Computed values

HSE06 on r2SCAN geometries run on InGaZnO4 in the amorphous state, O atom (bonded to 2 In, 1 Ga and 1 Zn at 1.90 to 2.30 Å), defect-free quenched configuration #3 (remark: such values missed their lab check; a learned potential made the glass) finished: ¹⁷O quadrupole coupling constant (C_Q) = 1.98 MHz